Task: estimate the DFT-r2SCAN result for the (110) surface of La2C3 (space group I-43d) (ending in half a plane of C over C).
Answer: surface energy γ̄ (mean of top and bottom surfaces) 0.82 J/m^2 and average isotropic surface stress (positive = tensile) -0.4 N/m

Q: What does r2SCAN+rVV10 give for the (10-10) surface of SrAgBi (space group P63/mmc) (ending in half a plane of Sr over AgBi)?
A: The outward relaxation of surface Sr atoms relative to the slab center is -0.35 Å.